crystal  theory  work of separation [J/m^2]  shortest film–substrate distance [Å]  contact potential difference V_CPD [eV]
P63mc Ru7B3(0001) on P6/mmm YGa2(0001)  r2SCAN+rVV10  3.95  2.60  0.97